Calculated properties

optB88-vdW predicts that the (010) facet of ZrTiSi4 [Amm2] (7.1 Å film) (remark: doubtful: it includes the strain energy of another functional's geometry) has a surface energy σ of 2.00 J/m^2.